Calculated properties

monoclinic ZrO2 (P21/c), Si migration by the vacancy mechanism, path: the lowest for long-range travel within one plane, on Zr's site, paired with a vacancy of Zr, charge -4
functional: r²SCAN
remark: not checked against measurements
migration barrier: 4.56 eV

porous organosilicate glass (SiCOH) with a CH3:Si ratio of 2:3 (Si27C18O45H54 model), one Ar atom
functional: r²SCAN+rVV10
remark: not checked against measurements; the glass is a bond-switching model; in some cells the top is approximate, as no saddle converged
barrier to permeation (highest point of the easiest path through the glass, relative to the free gas, median over 5 cells): -0.10 eV
barrier to permeation with zero-point energy (highest point of the easiest path through the glass, relative to the free gas, median over 5 cells): -0.10 eV
barrier to diffusion (highest point of the easiest path through the glass, relative to the lowest site, median over 5 cells): 0.08 eV
barrier to diffusion with zero-point energy (highest point of the easiest path through the glass, relative to the lowest site, median over 5 cells): 0.08 eV

gas-phase dissociative ionization e⁻ + Si(CH2tBu)(OMe)3 → Si(OMe)3⁺ + CH2tBu + 2 e⁻
functional: ωB97M-V//ωB97X-D3(BJ)
remark: not checked against measurements
thermochemical threshold energy at 0 K: 10.08 eV

a-InGaZnO4 (low density, 5.53 g/cc), Zn atom (bonded to 4 O; 3.35 Å from the defect) at an O vacancy holding two H (charge +2; as one H on metal and a hydroxyl; the missing O was bonded to 4 In; nearest metals In at 2.3 Å, In at 2.3 Å, In at 2.3 Å, In at 2.6 Å and Ga at 3.6 Å)
functional: r²SCAN
remark: not checked against measurements; a learned potential made the glass; without the cell's charged background, about 0.2 eV higher per unit of positive charge; with the core hole its sign may differ
initial-state Zn 1s binding-energy shift (relative to its element's mean in the defect-free film): -0.16 eV
initial-state Zn 1s binding-energy shift (relative to the same atom without the defect): 0.23 eV

gas-phase dissociative electron attachment e⁻ + GaMe3(C2H4) → GaMe2(C2H4) + CH3⁻
functional: B2GP-PLYP-D3(BJ)//ωB97X-D3(BJ)
remark: not checked against measurements
thermochemical threshold energy at 0 K: 2.74 eV

atomic F adsorbed on bare anatase TiO2(101), coverage 0.86 per nm²
functional: r²SCAN+rVV10
net Bader charge on the adsorbate: -0.60 e
vacuum level shift on adsorption: 0.41 eV
magnitude of the adsorbate's Hirshfeld spin moment: 0.00 μB

otherwise clean Si(001)-2×1 with one Ge atom in the nearest like top site not bonded to the site, reaction SiH2Cl* → SiHCl* + H* (decomposition of an adsorbed fragment; the group's H moves to a surface Si atom that is three or more bonds from its site, and its Si atom bonds to a surface Ge atom that is two bonds from its site) at the two atoms of one dimer (Si-SiH2Cl and Si-Cl), 2.36 nm² cell
functional: HSE06-D3(BJ)//r²SCAN+rVV10
remark: not checked against measurements; a bare dimer is flat rather than buckled in some state
reaction energy: -0.39 eV
reaction energy (to the product, at the best site found): -0.90 eV

bare RuAl(110), surface Ru atom (bonded to 6 Al and 4 Ru, and to O of the adsorbate; 0.1 Å above the adsorbate-free surface's top heavy atom; one of 4 alike) beside intact adsorbed RuO4, coverage 1.00 per nm²
functional: r²SCAN+rVV10
remark: partly dissociated, with a bond stretched by over 18%; at best metastable, as a reacted form is lower
shortest bond length Ru-Al: 2.49 Å
longest bond length Ru-Al: 2.66 Å
shortest bond length Ru-Ru: 2.94 Å
longest bond length Ru-Ru: 3.07 Å
bond length Ru-O (to the adsorbate): 2.08 Å